C2TaTi (P-3m1, trigonal) / r²SCAN / volume: 10.7 Å³/atom
HfS2Se2Ti (P-3m1, trigonal) / rVV10 (remark: doubtful: it relaxed to a cell whose proportions differ from the given one's by over 8%) / computed band gap: 0.00 eV
AgCdGaSSe2 (P1, triclinic) / HSE06 / computed smallest direct gap: 1.119 eV
PdTa3 (Pm-3n, cubic) / TM / density of states within about 0.2 eV of the Fermi level: 1.066 states/eV per atom
SrB2O4 (Cccm) / HSE06 / lowest optical phonon at the zone centre (negative if imaginary): 46.76 cm⁻¹
Al2CaMgPt2 (P-3m1, trigonal) / r2SCAN+rVV10 / density of states within about 0.2 eV of the Fermi level: 0.373 states/eV per atom
Ac3LuO4Se2 (Cm, monoclinic) / PBEsol / transverse speed of sound in a polycrystal: 2.301 km/s / elastic Debye temperature: 277.7 K / hole mass (harmonic mean over directions): 1.066 m_e
CuIn2Pt3 (P-3m1, trigonal), on the lattice of Pt3Ag2Cu / r²SCAN / density of states within about 0.2 eV of the Fermi level: 0.522 states/eV per atom / Drude plasma energy (mean over directions): 6.790 eV / Drude plasma energy (in the basal plane): 6.548 eV / Drude plasma energy (along c): 7.249 eV / resistivity times mean free path, ρλ (mean over directions): 8.815 10⁻¹⁶ Ω m² / resistivity times mean free path, ρλ (in the basal plane): 8.680 10⁻¹⁶ Ω m²
AlGa2O7Sb (Cm, monoclinic) / TASK / mean electron effective mass: 0.50 m_e
Hg2SeTe (P3m1, trigonal) / r²SCAN (remark: without LO-TO splitting) / highest zone-center phonon frequency: 168 cm-1
Cd2SSe4Zn3 (R3m, rhombohedral), -1.5% biaxial strain in the (11-20) plane / HSE06 (remark: without LO-TO splitting) / highest zone-center phonon frequency: 323 cm-1
Ge4Ni2TiZr (P4mm, tetragonal) / r2SCAN+rVV10 / volume: 15.2 Å³/atom
F3Li2Na (I4/mmm, tetragonal) / r²SCAN (remark: without LO-TO splitting) / highest zone-center phonon frequency: 544 cm-1
Au2Al2SeS3 (Cm) / DD-PBE0 / computed band gap: 3.25 eV
Mg4O8SnZr (P2/m, monoclinic) / r2SCAN+D3(BJ) / volume: 11.1 Å³/atom
CaO4Te (P2/c, monoclinic), on the lattice of CaWO4 / PBEsol (remark: without LO-TO splitting) / highest zone-center phonon frequency: 798 cm-1
LaAuZnP2 (P3m1), on the lattice of LaAuZnAs2 / PET-OMat-S (machine-learned potential) / lowest optical phonon at the zone centre (negative if imaginary): 54.27 cm⁻¹
Ba2Al3GaO8 (P1) / MACE-MPA-0 (machine-learned potential) / formation energy: -2.99 eV/atom
TiRh4Zn2Ga (P4/mmm) / MS-PBEl / computed band gap: 0.00 eV
Ta2NbWGe2Si6 (I4mm) / SevenNet-0 (machine-learned potential) / formation energy: -0.31 eV/atom
Al3AsGa2P4 (Imm2, orthorhombic), +1.2% biaxial strain in the (010) plane / r²SCAN / static dielectric constant: 10.6
AgSe2Y (C2/m, monoclinic) / PBEsol / mean electron effective mass: 0.94 m_e
MgO2Sr (P4/mmm, tetragonal) / PBEsol / elastic constant C13: 58.61 GPa / elastic constant C33: 223.7 GPa / elastic constant C44: 73.00 GPa / Poisson's ratio (Hill average): 0.230 / longitudinal speed of sound in a polycrystal: 6.964 km/s / transverse speed of sound in a polycrystal: 4.123 km/s
Si2GeSn (Cm) / LDA / volume: 18.9 Å³/atom
CdIn2MgPt2 (P-4m2, tetragonal), -1% biaxial strain in the (001) plane / PET-OMAD-S (machine-learned potential) (remark: without LO-TO splitting) / highest zone-center phonon frequency: 236 cm-1
Cd4MgSe5 (R3m, rhombohedral) / AM05 / volume: 28.7 Å³/atom
SrSn5 (P6/mmm) / rev-vdW-DF2 / density of states within about 0.2 eV of the Fermi level: 0.469 states/eV per atom
corundum-type V2O3 (R-3c) / PBEsol / density of states within about 0.4 eV of the Fermi level: 0.514 states/eV per atom / spin polarisation near the Fermi level: 22.56 % / largest spin moment on one atom: 0.868 μB; vs expt.: ordered moment 1.2 μB (for V)
Cr4HfNb (F-43m, cubic), +3% biaxial strain in the (110) plane / r²SCAN / volume: 14.6 Å³/atom
V2Al3 (C2/m), -2% uniaxial strain along [001] / HSE06 / density of states within about 0.2 eV of the Fermi level: 0.233 states/eV per atom / energy relative to the unstrained cell: 3.897 meV/atom / uniaxial stress, positive in tension: -4.244 GPa
Au2Ca2PSb (P3m1, trigonal), at 4 GPa / MS1 / density of states within about 0.2 eV of the Fermi level: 0.174 states/eV per atom
SiSn (R-3m, rhombohedral) / HSE06 / volume: 26.9 Å³/atom